{"formula": "Ta3CSe3", "sg": "R-3", "xc": "vdW-DF3-opt2", "DOS within ~0.4 eV of EF [states/eV per atom]": 0.408}
{"formula": "ScRhPtZn", "sg": "F-43m", "case": "(110) surface, 4.4 Å film", "xc": "LDA", "remark": "doubtful: it includes the strain energy of another functional's geometry", "surface energy γ [J/m2]": 1.9}
{"formula": "rhombohedral In5N3As2", "sg": "R-3m, No. 166", "xc": "r²SCAN", "DOS within ~0.2 eV of EF [states/eV per atom]": 0.241}
{"formula": "monoclinic Mg2VBr6", "sg": "C2/m, No. 12", "xc": "r²SCAN", "largest atomic spin magnetic moment [μB]": 2.663}
{"formula": "alpha-Ti3C2Si", "case": "Si-site Pb, 1 in 8", "xc": "r²SCAN", "ΔE_sub [eV]": 1.1}
{"formula": "orthorhombic TaRuSi", "sg": "Pnma, No. 62", "case": "neutral Ru-on-Ta antisite, 24-atom cell, from the pure elements", "xc": "optPBE-vdW", "remark": "doubtful: it includes the strain energy of another functional's geometry", "defect formation energy [eV]": 0.6}
{"formula": "Cu2CdSnS3Se", "sg": "Cm", "xc": "HISS", "remark": "doubtful", "calculated largest spacing between adjacent energy levels near the Fermi level [eV]": 1.432}
{"formula": "LaPd2F8", "sg": "C2/m", "case": "Ni substituting for Pd, 1 in 6", "xc": "r2SCAN+rVV10", "remark": "doubtful: the cells may be in different spin or electronic states, so their differences needn't come from the stated change", "ΔE_sub [eV]": -1.9}